Calculated properties

We ran r2SCAN+rVV10 and r2SCAN on GeP2S6 (space group R3, #146) and found that its polaronic hole mass is 2.8 m_e.
We ran r2SCAN on BeCdSe2 (space group Pna2_1, #33) and found that its polaronic hole mass is 0.96 m_e.
When AlZn2AgS4 (space group I-42m, #121) is calculated with r2SCAN, the polaronic hole mass is 1.6 m_e.
When CaSrS2 (space group R-3m, #166) is calculated with r2SCAN+rVV10 and r2SCAN, the polaronic hole mass is 1.4 m_e.
When BeMgSe2 (space group I-42d, #122) is calculated with r2SCAN, the polaronic hole mass is 1.1 m_e.
When Bi4Mg5Ba (space group P-3m1, #164) is calculated with r2SCAN+rVV10 and r2SCAN, the polaronic hole mass is 0.23 m_e.
When Zn2Ba2P2O (space group C2/m, #12) is calculated with r2SCAN, the polaronic hole mass is 0.95 m_e.
When HfZrRh2Sb2 (space group R3m) is calculated with r2SCAN, the polaronic hole mass is 0.54 m_e.
When Cd2Mg2TeSe3 (space group C2, #5) is calculated with r2SCAN+rVV10 and r2SCAN, the polaronic hole mass is 0.91 m_e.
When SnMg2GeP4 (space group I-4, #82) is calculated with r2SCAN, the polaronic hole mass is 0.60 m_e.
We ran r2SCAN on Hf2Sr2BaO7 (space group I4/mmm, #139) and found that its polaronic hole mass is 7.7 m_e.
We ran r2SCAN on Cu2ZnSiS4 (space group Pc) and found that its polaronic hole mass is 1.7 m_e.